First-principles data

Compound	Space group	Functional	Remark	Result
RbCdClBr2	No. 11	WC	-	formation energy -1.47 eV/atom
BaLiP	No. 194	MACE-MPA-0 (machine-learned potential)	-	volume 25.5 Å³/atom
TiMoRu2	No. 63	PBEsol	-	lowest optical phonon at the zone centre (negative if imaginary) 121.2 cm⁻¹
Sr4AsI5	C2/m	r2SCAN	-	volume 42.5 Å³/atom
LuCu4In	No. 216	PBEsol	without LO-TO splitting	highest zone-center phonon frequency 290 cm-1
Zr4GaC2S	No. 187	PBEsol	-	lowest optical phonon at the zone centre (negative if imaginary) 89.78 cm⁻¹; resistivity from phonons at 300 K (along c) 41.17 μΩ cm; electron-phonon coupling constant λ 0.256; electrons' mean free path at 300 K 9.961 nm
InGa2AlAs4	No. 121	SevenNet-0 (machine-learned potential)	-	formation energy -0.36 eV/atom
HfNb2Ti3N6	No. 149	MACE-MPA-0 (machine-learned potential)	-	volume 10.6 Å³/atom
CoIn	No. 221	PBEsol	-	volume 14.4 Å³/atom
LiO8	C2	HSE12s	doubtful: it relaxed to a cell whose proportions differ from the given one's by over 8%	density of states within about 0.2 eV of the Fermi level 0.212 states/eV per atom
Ta2Pd	No. 129	PET-OMAD-S (machine-learned potential)	-	elastic constant C44 79.48 GPa; Poisson's ratio (Hill average) 0.367; longitudinal speed of sound in a polycrystal 4.171 km/s; transverse speed of sound in a polycrystal 1.909 km/s; elastic Debye temperature 250.9 K
Rb5K3S4	No. 6	r2SCAN	-	density 2.776 g/cm³; mean distance to the nearest neighbour 3.224 Å; lattice constant a 8.186 Å; lattice constant b 5.042 Å; lattice constant c 9.753 Å; β of the conventional cell 90.40 °